Calculated properties

## bcc W symmetric tilt Σ9 (114)/[1-10] GB with Cu solute, 1 solute atom per 0.85 nm²
DFT (r2SCAN) results
remark: this method missed its lab check
segregation energy from a substitutional site in bulk W (negative if bound) (most stable site): -1.26 eV